First-principles data

Crystal, Symmetry, Theory, Average nearest-neighbor distance around Cl (CN = 7) [Å]
ClH3Li4O3, "P2_1/m, #11", PBE, 2.525